- tetragonal Ni2RhAl3 in No. 123: GGA-PBEsol atomic volume 12.2 Å^3/atom
- rhombohedral GaP in No. 166, +0.75% biaxial strain in the (0001) plane: GW (G₀W₀@PBE) calculated VBM–CBM gap 1.36 eV; vs lab value: unstrained GaP (F-43m): band gap = 2.24 eV (300 K)